Simulation summary

r²SCAN+rVV10 gives (cyclopentadienyl)tris(dimethylamido)hafnium adsorbed on a full inhibitor layer of butanal (bound by butanal → C4H7O* + ½ H2; 3.8 per nm²), less one molecule per cell, on bare Ru(0001) (1.57 nm² cell) (remark: not checked against measurements; the inhibitors move aside, over an unknown barrier) a molecular adsorption energy (negative if bound) of -0.96 eV.